r²SCAN+rVV10 gives a surface O atom (bonded to 2 Ga, and to Hf of the adsorbate; 0.1 Å below the adsorbate-free surface's top heavy atom; one of 2 alike) beside intact adsorbed Hf(NMe2)4 on clean β-Ga₂O₃(010) surface (0.73 nm⁻² coverage) (remark: the surface is metastable, as it has a lower form; partly dissociated, with a bond stretched by over 18%; a bond of the surface opens) a shortest bond length O-Ga of 1.87 Å, a longest bond length O-Ga of 1.95 Å and a bond length O-Hf (to the adsorbate) of 2.05 Å.